DFT results

Experimentally, unstrained GaN (hexagonal, P63mc) has a band gap of 3.4 eV. Within PBEsol, NaCl-type GaN (uniaxial strain ∥ [001]: -2%) is found to have a calculated min. direct gap of 2.821 eV.

Within r²SCAN+rVV10, rhombohedral Bi2Sb2STe5 (space group R3m) is found to have a volume per atom of 32.2 Å3/atom.